With LDA, we obtain for a neutral Te-on-Se antisite defect (site 2 of 3) in monoclinic ordered GeS0.125Se0.375Te0.5 in Pm (32 atoms per supercell, pure elements as reference) (remark: doubtful: it includes the strain energy of another functional's geometry) a formation energy of 0.32 eV.

Calculations on a neutral H vacancy (site 4 of 5) in Engel's salt (KMgH9C2O10) (46-atom host supercell) with HSE06 yield a calculated widest gap near the Fermi level of 4.448 eV, a calculated gap between filled and empty levels of 2.175 eV, a net spin moment of the cell of 1 μB and a largest spin moment on one atom of 0.432 μB.

Calculations on orthorhombic Sc3CoAg2 in Cmmm with HSE06 yield a formation energy of -0.20 eV/atom.

With HSE06, we obtain for the (1 1 0) facet of tetragonal HfTiAuCu in P4mm (11.6 Å slab) a calculated band gap of 0.00 eV.

With HISS, we obtain for a neutral Hf vacancy (site 4 of 4) in Hf4CN3 in C2/m (48-atom cell) a density of states within about 0.4 eV of the Fermi level of 0.187 states/eV per atom.

With r2SCAN, we obtain for Pt5Al in P4/mmm a density of states within about 0.4 eV of the Fermi level of 0.935 states/eV per atom.

Calculations on ZrPtAl in P-62m with r2SCAN (remark: doubtful: the cells may differ in a second way, such as a distortion that only some of them made, so their differences needn't come from the stated change) yield a reflectance at 589 nm of 53.84 %, a refractive index at 589 nm of 3.414, an extinction coefficient at 589 nm of 3.179, a refractive index at 193 nm of 1.842 and an extinction coefficient at 193 nm of 2.248.

With TASK, we obtain for the (1 0 0) facet of orthorhombic IrB in Cmcm (6.0 Å slab) a density of states within about 0.2 eV of the Fermi level of 0.355 states/eV per atom.

With optB86b-vdW, we obtain for monoclinic Au2Ag3 in C2/m (remark: doubtful: it includes the strain energy of another functional's geometry) a formation energy of -0.06 eV/atom.

With HSE06, we obtain for an Os substitutional on Fe (site 3 of 6) in tetragonal ordered Fe3Ga0.2Al0.8 in P4/mmm (6.67% Os-doped) a density of states within about 0.4 eV of the Fermi level of 0.367 states/eV per atom, a spin polarisation near the Fermi level of -30.13 %, a net spin moment of the cell of 39.45 μB and a largest spin moment on one atom of 3.125 μB.

Calculations on the (11-20) facet of rhombohedral InAl2B2As5 in R3m (5.7 Å slab) with HISS yield a calculated smallest direct gap of 1.117 eV.

Calculations on a neutral Pd-on-Al antisite defect (13-fold site) in rhombohedral LaRuPd2Al4 in R-3m (32 atoms per supercell, pure elements as reference) with r2SCAN yield a formation energy of 1.39 eV.

With HISS, we obtain for an Al substitutional on Ge in cubic CaYAuGe in F-43m (1-in-8 replacement) a density of states within about 0.4 eV of the Fermi level of 0.230 states/eV per atom.

Calculations on a neutral Ag-on-Co antisite defect in tetragonal Ru6CoAg in P4/mmm (32 atoms per supercell, pure elements as reference) with optB88-vdW (remark: doubtful: it includes the strain energy of another functional's geometry) yield a formation energy of 2.33 eV.

Calculations on orthorhombic ordered Ta0.75Nb0.25W in Pmmm with HISS yield a density of states within about 0.4 eV of the Fermi level of 0.641 states/eV per atom.

Calculations on Ra2BiSb3O12 in C2 with r2SCAN yield a volume of 16.9 Å³/atom.

Calculations on cubic Ca6VO8 in Fm-3m with rev-vdW-DF2+U (remark: doubtful: the average over energy may be far from the value at the Fermi level itself, and can even change the other way) yield a density of states within about 0.4 eV of the Fermi level of 0.268 states/eV per atom.

With rev-vdW-DF2, we obtain for the (0 1 0) facet of monoclinic Y6BSe3S2 in C2/m (11.7 Å slab) (remark: doubtful: it includes the strain energy of another functional's geometry) a surface energy of 1.11 J/m2.

Calculations on a 2D slab of ordered BiSbS1.5Te1.5 with HSE06 yield a calculated widest gap near the Fermi level of 0.548 eV and a calculated gap between filled and empty levels of 0.548 eV.

With PBEsol, we obtain for Cu substituting for Mn in MoMnFeAl in P4mm (1 in 8) a density of states within about 0.4 eV of the Fermi level of 0.680 states/eV per atom.

With PET-MAD-S 1.6 (machine-learned potential), we obtain for orthorhombic PtTe5 in Cmmm a lowest optical phonon at the zone centre (negative if imaginary) of 45.87 cm⁻¹.

With r2SCAN, we obtain for the (1 1 0) facet of tetragonal RbAlO2 in I-42d (11.9 Å slab) a calculated band gap of 3.59 eV.

Calculations on monoclinic YAgS2 in P2/m with HSE06 yield a lattice constant a of 6.706 Å, a lattice constant b of 4.028 Å, a lattice constant c of 6.964 Å, a density of 4.608 g/cm³, a mean distance to the nearest neighbour of 2.578 Å and a β of the conventional cell of 91.58 °.

Calculations on a sheet of WMoTe4 in Cmm2 (2 layers) with rVV10 yield a cleavage energy of 0.44 J/m2.

With HSE06, we obtain for the (0 1 0) facet of orthorhombic TaNbMnB4 in Imm2 (4.8 Å slab) a calculated band gap of 0.00 eV.

With OFR2, we obtain for Rb substituting for Ba in BaPtAuAs2 in Cmme (1 in 6) a density of states within about 0.4 eV of the Fermi level of 0.333 states/eV per atom.

With PBEsol, we obtain for a Cu substitutional on Ru (next to 3 Pt and 9 Ru) in hexagonal Ru5Pt in P-62m (1-in-30 replacement) a density of states within about 0.4 eV of the Fermi level of 0.945 states/eV per atom.

Calculations on tetragonal In2AlAs2Sb in I-4m2 with HSE06 yield a calculated smallest direct gap of 0.717 eV.

With PBEsol, we obtain for the (1 0 0) facet of monoclinic Ba2CdB2O6 in C2/m (4.2 Å slab) an ionization potential of 3.85 eV.

Calculations on a neutral F vacancy in CsNaPbF6 in P312 (27-atom cell) with r2SCAN yield a net spin moment of the cell of 1 μB and a largest spin moment on one atom of 0.164 μB.

Calculations on orthorhombic AuHS in Aem2 with r2SCAN+D3(BJ) yield a formation energy of -0.18 eV/atom.

With r2SCAN+D3(BJ), we obtain for trigonal MgI2 in P3m1 a hole mass (harmonic mean over directions) of 0.767 m_e.